Simulation summary

## Cs2TeCl4Br2 in I4/mmm
DFT (LDA) results
mean atomic volume: 29.9 Å^3/atom